DFT results

| compound | symmetry | functional | bulk modulus divided by modulus of rigidity | compressional wave velocity [km s⁻¹] | v_t [km s⁻¹] | Debye-averaged speed of sound [km s⁻¹] | Debye temperature (Θ_D) [K] | κ_min [W/(m K)] |
|---|---|---|---|---|---|---|---|---|
| C3H5KO4 | P21/c | r2SCAN+rVV10 | 2.35 | 4.48 | 2.33 | 2.61 | 365 | 1.1 |
| CaZrV2O8 | I-4m2 | r²SCAN | 2.60 | 7.48 | 3.78 | 4.23 | 542 | 1.5 |